DFT results

## cubic Mo$_6$AgNi (space group Pm$\bar{3}$)
r²SCAN results
theoretical density: 10.20 g/cm³
average nearest-neighbour interatomic distance: 2.480 Å
unit-cell edge length a: 4.943 Å
avg. NN distance at the Ag site (12 neighbors): 2.783 Å

## orthorhombic AgPSe (space group Pnma)
r²SCAN results
theoretical density: 5.290 g/cm³
average nearest-neighbour interatomic distance: 2.295 Å
unit-cell edge length a: 12.42 Å
unit-cell edge length b: 3.662 Å
cell parameter along the c axis: 6.015 Å
avg. NN distance at the P site (4 neighbors): 2.324 Å

## MnFe3Al6 (space group Amm2)
PBEsol results
theoretical density: 5.205 g/cm³
average nearest-neighbour interatomic distance: 2.434 Å
unit-cell edge length a: 4.145 Å
unit-cell edge length b: 4.145 Å
cell parameter along the c axis: 14.28 Å
average nearest-neighbor distance around Fe (CN = 8): 2.469 Å

## trigonal NaCaScF$_6$ (space group P3)
r²SCAN results
theoretical density: 3.670 g/cm³
average nearest-neighbour interatomic distance: 2.211 Å
unit-cell edge length a: 5.856 Å
cell parameter along the c axis: 3.383 Å
avg. NN distance at the Sc site (9 neighbors): 2.202 Å

## tetragonal IrPt (space group I4$_1$/amd)
r²SCAN results
theoretical density: 21.86 g/cm³
average nearest-neighbour interatomic distance: 2.748 Å
unit-cell edge length a: 3.886 Å
cell parameter along the c axis: 7.790 Å
avg. NN distance at the Pt site (12 neighbors): 2.750 Å

## orthorhombic In$_2$Ga$_3$AlP$_6$ (space group Pmm2)
r²SCAN results
theoretical density: 4.093 g/cm³
average nearest-neighbour interatomic distance: 2.397 Å
unit-cell edge length a: 3.956 Å
unit-cell edge length b: 11.89 Å
cell parameter along the c axis: 5.624 Å
avg. NN distance at the P site (4 neighbors): 2.430 Å

## monoclinic ordered FrInI$_{1.5}$Br$_{0.5}$ (space group Pm)
PBEsol results
theoretical density: 5.050 g/cm³
average nearest-neighbour interatomic distance: 3.466 Å
unit-cell edge length a: 8.794 Å
unit-cell edge length b: 5.077 Å
cell parameter along the c axis: 8.866 Å
angle β between the conventional lattice vectors a and c: 109.3 °

## Nb2SiSb3 (space group P-4m2)
r²SCAN results
theoretical density: 7.878 g/cm³
average nearest-neighbour interatomic distance: 2.827 Å
unit-cell edge length a: 3.857 Å
cell parameter along the c axis: 8.207 Å
avg. NN distance at the Nb site (9 neighbors): 2.892 Å

## PtRh4Ti5 (space group P4/mmm)
r²SCAN results
theoretical density: 9.396 g/cm³
average nearest-neighbour interatomic distance: 2.684 Å
unit-cell edge length a: 3.215 Å
cell parameter along the c axis: 14.47 Å
avg. NN distance at the Pt site (8 neighbors): 2.714 Å

## trigonal SiBiS$_3$ (space group P$\bar{3}$1m)
HSE06+D3 results
theoretical density: 4.431 g/cm³
average nearest-neighbour interatomic distance: 2.278 Å
unit-cell edge length a: 6.514 Å
cell parameter along the c axis: 6.797 Å
d$_{avg}$ (S site to first-shell neighbours): 2.135 Å

## tetragonal CuAu$_5$Ga$_2$ (space group I4/mmm)
r²SCAN results
theoretical density: 15.01 g/cm³
average nearest-neighbour interatomic distance: 2.774 Å
unit-cell edge length a: 6.367 Å
cell parameter along the c axis: 6.486 Å
average nearest-neighbor distance around Cu (CN = 12): 2.911 Å
average nearest-neighbor distance around Au (CN = 12): 2.911 Å

## monoclinic InAl$_5$GaP$_4$Sb$_3$ (space group Cm)
HSE06 results
theoretical density: 3.909 g/cm³
average nearest-neighbour interatomic distance: 2.447 Å
unit-cell edge length a: 13.70 Å
unit-cell edge length b: 4.101 Å
cell parameter along the c axis: 12.29 Å
angle β between the conventional lattice vectors a and c: 95.47 °